Simulation summary

vapor-phase conversion of CuCl and BH₃ into CuH and BH₂Cl by exchange of ligands; ωB97X-D3(BJ); r(Cu–Cl) of the reacting bond in the first reactant 2.08 angstrom; BO_Mayer(Cu–Cl) of the reacting bond in reactant 1 0.94; q_Hirshfeld(Cu) in the first reactant 0.42 e; r(B-H) for the reacting bond of reactant 2 1.20 angstrom; Mayer bond order in reactant 2 of the B–H bond involved in the reaction 0.98; Hirshfeld charge of the boron atom in the second reactant 0.18 e
amorphous In-Ga oxide (In:Ga = 1:1), In atom (bonded to 5 O; 3.86 Å from the defect) at interstitial H (charge +1; as a hydroxyl; nearest metals Ga at 2.4 Å, In at 2.7 Å, Ga at 3.0 Å, Ga at 3.0 Å and In at 3.1 Å); HSE06 on r²SCAN geometries (remark: such values missed their lab check, which had only other elements; a learned potential made the glass); ¹¹⁵In quadrupolar coupling constant C_Q -323 MHz
Ho(C₅H₅)₃ as a crystalline solid, molecules joined by long bonds, space group P21/c, 8 formula units per primitive cell; PBE0-D4//rev-vdW-DF2 (remark: the same calculation in rev-vdW-DF2 missed its lab check on differences between like compounds); sublimation energy at 0 K without ZPE 110.1 kJ mol⁻¹; sublimation enthalpy at 298 K, estimated as the static lattice energy magnitude minus 2RT 105.2 kJ mol⁻¹; static sublimation energy (D4 dispersion term only) 112.1 kJ mol⁻¹
the Al adatom on Al/Mo-terminated A15 Mo3Al(211), ideal cut, lowest-energy termination; RPBE (remark: not checked against measurements; this ideal face wouldn't be stable in equilibrium); effective formation energy, measured from the perfectly stoichiometric bulk crystal at 300 °C -0.32 eV
H* + TiHI₃* → H₂* + TiI₃* on Al-terminated Al₃Ti(110); harmonic transition-state theory on r²SCAN+rVV10//rev-vdW-DF2 (remark: the same calculation in rev-vdW-DF2 missed its lab check on barriers; may include the slab's own magnetism; the saddle is only one stage's, and another may be higher; DFT didn't follow the whole path); base-10 logarithm of the per-site forward rate constant in s⁻¹ at 200 °C and unit coverages 5.7; base-10 logarithm of the per-site forward rate constant in s⁻¹ at 300 °C and unit coverages 7.3; base-10 logarithm of the per-site forward rate constant in s⁻¹ at 400 °C and unit coverages 8.4; log10 of the reverse reaction rate per site in s⁻¹ at unit coverages and 300 °C 7.5
an extra Mo atom in amorphous AlN, charge 0, mean over cells' lowest sites; r2SCAN (remark: a learned potential made the glass); net atomic charge of Mo from Bader analysis 0.26 e; N↑ − N↓ 2.7 Bohr magnetons
wurtzite GaN with Mg on 4.17% of the cation sites and Si on 4.17% of the cation sites, stress-free, one quasi-random Ga44Mg2Si2N48 cell; LDA (remark: not checked against measurements); a lattice parameter 3.149 angstrom; c-axis lattice parameter 5.132 angstrom
bare W(110), tetraisopropoxohafnium adsorbed on a full inhibitor layer of acetic acid (bound by AcOH → C2H3O2* + ½ H2; 7.4 per nm²), 1.48 nm² cell; rev-vdW-DF2//r²SCAN+rVV10 (remark: not checked against measurements); adsorption energy for molecular (undissociated) adsorption, negative if favorable -0.75 eV
a-InGaZnO₄ cooled at a rate of 3 × 10¹² K/s, O atom (neighbours Ga at 1.85 Å (which has 4 O), In at 2.13 Å (6 O), In at 2.25 Å (5 O); 2.73 Å from the defect) at an O vacancy (charge +1; the missing O was bonded to 3 In; nearest metals In at 1.8 Å, In at 2.3 Å, In at 2.4 Å, Ga at 2.9 Å and Ga at 3.5 Å); r2SCAN (remark: a learned potential made the glass; it may ionize in a larger cell; this form is never the stable one in HSE06); spin-up minus spin-down s-electron count in the atomic PAW sphere 0.009 electrons; l = 1 projected spin population in the atom's PAW augmentation sphere 0.049 electrons
3R-stacked bilayer WS₂ (AbA BcB), stacking notation starts at the bottom, capitals mark anions; HSE06 on r²SCAN+rVV10 geometries (remark: not checked against measurements); splitting between the two highest valence bands at K 54 meV; interlayer electrostatic potential difference (top minus bottom, averaged over each layer's atoms) -47.3 mV
S substituting for Se in free-standing monolayer InSe; HSE06 (remark: such sites, shapes and spins missed their lab check); net spin polarization N_↑ − N_↓ in the +2 charge state 0.0 Bohr magnetons; S–In bond length to the nearest neighbor (q = +2) 2.43 angstrom; S Bader charge, charge state +2 -1.01 e; net spin polarization N_↑ − N_↓ in the +1 charge state 1 Bohr magnetons; S–In bond length to the nearest neighbor (q = +1) 2.49 angstrom; S Bader charge, charge state +1 -0.90 e
reaction PI₂⁺(g) → PI⁺(g) + I(g); ωB97M-V//ωB97X-D3(BJ) (remark: not checked against measurements); dissociation energy at 0 K 2.42 eV
β-gallium oxide (C2/m), vacant gallium site adjacent to fluorine replacing oxygen (VGa–FO), charge -1, spin 1/2, on the Ga site with 4 O at a mean 1.84 Å and the O site with 3 Ga at a mean 1.91 Å, about Cs symmetry, nucleus: Ga with 6 O at 1.91 to 2.09 Å, 1.97 Å from the atom with the most spin, mean of 2 alike; r²SCAN on HSE06 geometries (remark: the isotropic part lacks core polarization; in a test radical the isotropic part was over 25% off the all-electron value); isotropic hyperfine parameter a(⁶⁹Ga) -90.3 MHz; dipolar hyperfine coupling T(⁶⁹Ga) (A∥ = A_iso + 2T) -0.82 MHz
amorphous SiO₂ with 4.1×10¹⁴ OH/cm², benzotriazole adsorbed, 1.45 nm² supercell; optB88-vdW//r²SCAN+rVV10 (remark: not checked against measurements; one patch of a glass that a learned potential made; the slab has a lower form); adsorption energy for molecular (undissociated) adsorption, negative if favorable -1.66 eV
Ru (ruthenium) (P6₃/mmc), impurity-diffusion jump of one tungsten atom into a neighboring ruthenium vacancy, jump distance 2.7 Å, fractional displacement (1, 1, 0); RPBE (remark: not checked against measurements); migration barrier 2.00 eV
Nb (niobium) (Im3̄m), Ir substituting for Nb at the unstable stacking fault for 1/2[11̄1] slip on (110); r2SCAN (remark: not checked against measurements); segregation energy at the site closest to the fault plane (negative = bound) 0.323 eV; ΔE_seg (most favorable site near the fault, negative = segregation favored) 0.026 eV; change in fault energy per 1% of sites, estimated for a dilute random solid solution 21.9 mJ/m²